DFT results

Crystal; Symmetry; Functional; Remark; Result
GaPtV6; #200; LDA; doubtful; density of electronic states g(E) within roughly 0.2 eV on either side of the Fermi level 1.443 states/eV per atom
Au2GaSr; #166; HSE06; -; "density of electronic states g(E) within roughly 0.2 eV on either side of the Fermi level 0.401 states/eV per atom; Fermi velocity averaged over the Fermi surface 10.26 10⁵ m/s"
WP2; Immm; r²SCAN+rVV10; -; density of electronic states g(E) within roughly 0.2 eV on either side of the Fermi level 0.426 states/eV per atom
CaNbP; #129; LDA; -; density of electronic states g(E) within roughly 0.2 eV on either side of the Fermi level 0.824 states/eV per atom
AgBr6Cu; #148; PBEsol; -; "density of electronic states g(E) within roughly 0.2 eV on either side of the Fermi level 0.968 states/eV per atom; C11 24.57 GPa; C12 12.34 GPa; C13 19.98 GPa; C33 34.15 GPa; C44 3.72 GPa"
AgTaZn; #129; PBEsol; -; "density of electronic states g(E) within roughly 0.2 eV on either side of the Fermi level 0.584 states/eV per atom; C11 250.1 GPa; C12 99.26 GPa; C13 113.9 GPa; C33 192.4 GPa; C44 65.03 GPa"
MoNV2; #12; r²SCAN+SOC; -; "density of electronic states g(E) within roughly 0.2 eV on either side of the Fermi level 0.682 states/eV per atom; Fermi velocity averaged over the Fermi surface 3.874 10⁵ m/s"
Zr2AlN; R-3m; r²SCAN; -; "density of electronic states g(E) within roughly 0.2 eV on either side of the Fermi level 0.356 states/eV per atom; Fermi velocity averaged over the Fermi surface 4.994 10⁵ m/s; VRH shear modulus G 85.12 GPa; Hill-averaged Young's modulus 213.5 GPa; C11 284.3 GPa; C12 64.50 GPa"